Computed values

Al1 As6 B1 Ga4 [P3m1], (11-20) biaxial strain, ε_∥ = +2%, ε_⊥ = 0 / GFN1-xTB (tight binding) / E(ε) − E(0) 8.199 meV/atom / direction-averaged in-plane stress σ_ip (positive for tension) 2.853 GPa
Mo1 Ti2 Zn2 Zr1 [Cmmm], uniaxial strain ∥ [001]: -3% / MACE-MPA-0 (machine-learned potential) / E(ε) − E(0) 5.799 meV/atom / applied uniaxial stress (σ > 0 for tension) -3.626 GPa
HfO2 [P42/nmc], +0.8% uniaxial strain along [110] / DFT-PBEsol / E(ε) − E(0) 0.913 meV/atom / applied uniaxial stress (σ > 0 for tension) 3.711 GPa
Pb4 S1 Sn1 Te4 [I4/mmm], uniaxial strain ∥ [001]: -0.8% / DFT-r2SCAN / E(ε) − E(0) 0.798 meV/atom / applied uniaxial stress (σ > 0 for tension) -0.954 GPa
silver copper sulfide [Cmcm], (001) in-plane biaxial strain of -2% / SevenNet-0 (machine-learned potential) / E(ε) − E(0) 6.539 meV/atom / direction-averaged in-plane stress σ_ip (positive for tension) -2.820 GPa
Si [Ia-3], +1.2% uniaxial strain along [001] / HISS / E(ε) − E(0) 1.486 meV/atom / applied uniaxial stress (σ > 0 for tension) 2.271 GPa
Ga3 In3 P1 Sb5 [Pmm2], (001) in-plane biaxial strain of -1.2% / DFT-PBEsol (remark: doubtful) / E(ε) − E(0) 3.081 meV/atom
Cd5 Hg3 S8 [P3m1], (11-20) in-plane biaxial strain of -1.6% / Stillinger-Weber (force field) / E(ε) − E(0) 5.042 meV/atom / direction-averaged in-plane stress σ_ip (positive for tension) -2.040 GPa
Ga1 Ti2 Zn1 [P4/mmm], (001) in-plane biaxial strain of +3.6% / PET-OMat-S (machine-learned potential) / E(ε) − E(0) 10.14 meV/atom / direction-averaged in-plane stress σ_ip (positive for tension) 3.121 GPa
In3 N5 Sc2 [C2/m], uniaxial strain ∥ [001]: +3% / PET-OMAD-S (machine-learned potential) / E(ε) − E(0) 9.983 meV/atom / applied uniaxial stress (σ > 0 for tension) 8.918 GPa
Cs1 Cu1 Rb4 Sb2 [R-3m], strained +1.5% in shear between [0001] and [1-100] / DFT-r2SCAN / E(ε) − E(0) 0.046 meV/atom / shearing stress (τ) 0.024 GPa
Bi2 O6 Sn1 Sr1 [R3], (10-10) in-plane biaxial strain of -1.6% / DFT-r2SCAN / E(ε) − E(0) -3.623 meV/atom / direction-averaged in-plane stress σ_ip (positive for tension) 0.201 GPa
AlGa3O6 [R3], +2% biaxial strain in the (0001) plane / CHGNet 0.3.0 (machine-learned potential) / E(ε) − E(0) 9.281 meV/atom / direction-averaged in-plane stress σ_ip (positive for tension) 7.342 GPa
infinite-layer SrCuO2 [P4/mmm], (100) biaxial strain, ε_∥ = -3.6%, ε_⊥ = 0 / MACE-MPA-0 (machine-learned potential) / E(ε) − E(0) 30.37 meV/atom / direction-averaged in-plane stress σ_ip (positive for tension) -11.18 GPa
Ir2 Nb3 Zr3 [Pmm2], strained +1.12% in shear between [100] and [001] / CHGNet 0.3.0 (machine-learned potential) / E(ε) − E(0) 0.248 meV/atom / shearing stress (τ) 0.372 GPa
Bi1 Ga1 Sn1 [I4mm], (100) in-plane biaxial strain of +1% / DFT-r2SCAN (remark: doubtful) / E(ε) − E(0) 1.181 meV/atom